compound & symmetry & system & theory & remark & result \\
\hline
monoclinic Pt$_5$Pd$_7$ intermetallic & Cm, no. 8 & - & DFT-PBEsol & - & density of states within about 0.4 eV of the Fermi level 1.602 states/eV per atom \\
triclinic Mg$_2$Au$_9$ intermetallic & P$\bar{1}$, no. 2 & neutral vacant Au site (site 1 of 5), 33-atom cell & DFT-HSE06 & - & density of states within about 0.4 eV of the Fermi level 0.229 states/eV per atom \\
tetragonal Hf$_2$MoPt intermetallic & P4/mmm, no. 123 & - & vdW-DF2 & - & density of states within about 0.4 eV of the Fermi level 0.641 states/eV per atom \\
Hf2Zr2CN & Cmmm & (100) surface, 11.3 Å film & r2SCAN+SOC & - & theoretical band gap 0.00 eV \\
TaOI2 & C2/m & sheet, 2 layers & r2SCAN+D3(BJ) & - & ionization potential 5.24 eV \\
La3SbO3 & C2/m & Ge substituting for Sb, 25% Ge & DFT-r2SCAN & - & lattice constant a 14.02 Å; lattice constant b 4.037 Å; lattice constant c 12.47 Å; mean distance from the doped site to its 21 nearest neighbours 3.793 Å; change in volume per atom -0.457 % \\
rhombohedral Te$_2$As$_2$S & R$\bar{3}$m, no. 166 & two-dimensional crystal, 3 layers & rVV10 & - & electron affinity 4.44 eV \\
monoclinic magnesium molybdate (MgMoO$_4$) & C2/c, no. 15 & two-dimensional crystal, 1 layer & DFT (LDA) & doubtful: it includes the strain energy of another functional's geometry & energy of formation -2.58 eV per atom \\
Cu3P2O8 & R3 & neutral O vacancy (2-fold site), 26-atom cell & DFT-r2SCAN & not the ground state & net spin moment of the cell 6 μB; largest spin moment on one atom 0.700 μB \\
BRh₂Zn & P2₁/m, no. 11 & V_B×, 32-atom supercell, elemental reference states & DFT-r2SCAN & - & defect formation energy 1.81 eV \\
rhombohedral SiSbSe$_3$ & R$\bar{3}$, no. 148 & - & rVV10 & doubtful: the gap is so narrow that the bands may be inverted & hole mass (harmonic mean over directions) 0.211 m_e \\
monoclinic AgGaSeS & Pc, no. 7 & - & DFT-r2SCAN & - & mean electron mass 0.14 electron masses \\